DFT results

Q: What does r2SCAN meta-GGA give for the Al vacancy on Al/Ni-terminated D513 Ni2Al3(01-11) (ideal cut, lowest-energy termination) (remark: not checked against measurements; its lowest form is Ni vacancy plus Ni on Al's site; a lower form of the defect may exist; this ideal face wouldn't be stable in equilibrium)?
A: The hTST prefactor for jumps across [100] is 7.2 THz and the abs(ν‡), imaginary mode at the transition state, across [100] is 2.9 THz.

Q: What does r2SCAN meta-GGA give for the Lu adatom on the Al/Lu-terminated L1_2-Al3Lu(111) surface (ideal truncation of the bulk crystal) (remark: not checked against measurements; this ideal face wouldn't be stable in equilibrium)?
A: The ν* (Vineyard) is 16 THz and the absolute value of the transition-state imaginary frequency is 1.2 THz.

Q: What does r2SCAN meta-GGA give for the Al vacancy on Al-terminated Cmmm Al2Ti(001) (lowest-energy bulk-like termination, cell with a < b) (remark: not checked against measurements; uses lower magnetic states in which it wasn't relaxed; this ideal face wouldn't be stable in equilibrium)?
A: The Vineyard prefactor for hopping along [100] is 7.2 THz and the magnitude of the imaginary phonon frequency at the diffusion saddle point, along [100] is 1.6 THz.

Q: What does r2SCAN meta-GGA give for atomic Ni adsorbed on the Si-terminated (101) facet of NiSi (structure type MnP) (top atoms rearranged into the most stable geometry found in the bulk-terminated surface cell) (remark: not checked against measurements; may depend on the cell's size; this form of the face wouldn't be stable in equilibrium)?
A: The Vineyard prefactor for hopping along [010] is 3.2 THz and the magnitude of the imaginary phonon frequency at the diffusion saddle point, along [010] is 0.9 THz.

Task: estimate the r2SCAN meta-GGA result for the Al vacancy on Al-terminated CsCl-type RhAl(210) (ideal cut, lowest-energy termination) (remark: not checked against measurements).
Answer: hTST prefactor for jumps across [001] 36 THz and abs(ν‡), imaginary mode at the transition state, across [001] 5.4 THz

Q: What does r2SCAN meta-GGA give for the tantalum adatom on the silicon-terminated (10-10) face of C40-phase TaSi2 (top atoms rearranged into the most stable geometry found in the bulk-terminated surface cell) (remark: not checked against measurements; its lowest form is Ta on Si's site plus Si adatom; a lower path may exist; may not be converged with the cell's size; uses lower magnetic states in which it wasn't relaxed; this form of the face wouldn't be stable in equilibrium)?
A: The Vineyard prefactor for hopping along [010] is 110 THz and the magnitude of the imaginary phonon frequency at the diffusion saddle point, along [010] is 1.9 THz.

Task: estimate the r2SCAN meta-GGA result for the Al adatom on Al-terminated D019 Al3Y(10-11) (ideal bulk truncation, energetically most favorable termination) (remark: not checked against measurements; this ideal face wouldn't be stable in equilibrium).
Answer: Vineyard prefactor for hopping along [010] 3.0 THz and magnitude of the imaginary phonon frequency at the diffusion saddle point, along [010] 1.8 THz

Task: estimate the r2SCAN meta-GGA result for the copper vacancy on the (001)-oriented surface of C2/m-structured CuAl with both Al and Cu in the terminating layer (ideal surface cut, minimum-energy termination, setting with β = 125°) (remark: not checked against measurements; a lower path may exist).
Answer: hTST prefactor for jumps across [0-10] 71 THz and abs(ν‡), imaginary mode at the transition state, across [0-10] 2.0 THz

Task: estimate the r2SCAN meta-GGA result for the Cu vacancy on Al-terminated θ-CuAl2(001) (ideal bulk truncation, energetically most favorable termination) (remark: not checked against measurements; its lowest form is Al vacancy plus Al on Cu's site).
Answer: ν* (Vineyard) 50 THz and absolute value of the transition-state imaginary frequency 1.3 THz

Task: estimate the r2SCAN meta-GGA result for the Au vacancy on Al-terminated P21/m AuAl(001) (ideal surface cut, minimum-energy termination, setting with β = 92°) (remark: not checked against measurements; its lowest form is Au vacancy plus Al on Au's site plus Au on Al's site; a lower path may exist; may depend on the cell's size; this ideal face wouldn't be stable in equilibrium).
Answer: Vineyard prefactor for hopping along [010] 0.79 THz and magnitude of the imaginary phonon frequency at the diffusion saddle point, along [010] 0.9 THz

Task: estimate the r2SCAN meta-GGA result for the vacancy left by removing one Si atom from the Si-terminated (010) surface of C49 TiSi2 (ideal bulk truncation, energetically most favorable termination) (remark: not checked against measurements; this ideal face wouldn't be stable in equilibrium).
Answer: hTST prefactor for jumps across [100] 51 THz and abs(ν‡), imaginary mode at the transition state, across [100] 3.8 THz

Q: What does r2SCAN meta-GGA give for the Si vacancy on Si-terminated fluorite CoSi2(311) (ideal bulk truncation, energetically most favorable termination) (remark: not checked against measurements; the vibrations may not be converged with the k-points; this ideal face wouldn't be stable in equilibrium)?
A: The Vineyard prefactor for hopping along [0-11] is 0.54 THz.

Q: What does r2SCAN meta-GGA give for the Si adatom on Si-terminated C49 HfSi2(021) (ideal cut) (remark: not checked against measurements; a lower path may exist; another, rearranged cut of this plane is lower; this ideal face wouldn't be stable in equilibrium)?
A: The hTST prefactor for jumps across [100] is 31 THz and the abs(ν‡), imaginary mode at the transition state, across [100] is 3.3 THz.

Q: What does r2SCAN meta-GGA give for the Al vacancy on the Ca-terminated (111) surface of C15 Al2Ca (top atoms rearranged into the most stable geometry found in the bulk-terminated surface cell) (remark: not checked against measurements; uses lower magnetic states in which it wasn't relaxed; this form of the face wouldn't be stable in equilibrium)?
A: The ν* (Vineyard) is 1000 THz and the absolute value of the transition-state imaginary frequency is 4.1 THz.

Task: estimate the r2SCAN meta-GGA result for the Mo adatom on bcc Mo(110) (ideal cut) (remark: not checked against measurements).
Answer: Vineyard prefactor for hopping along [001] 3.1 THz and magnitude of the imaginary phonon frequency at the diffusion saddle point, along [001] 2.0 THz

Q: What does r2SCAN meta-GGA give for the Si adatom on Ni/Si-terminated fluorite NiSi2(331) (ideal bulk truncation, energetically most favorable termination) (remark: not checked against measurements; this ideal face wouldn't be stable in equilibrium)?
A: The hTST prefactor for jumps across [-110] is 15 THz and the abs(ν‡), imaginary mode at the transition state, across [-110] is 3.2 THz.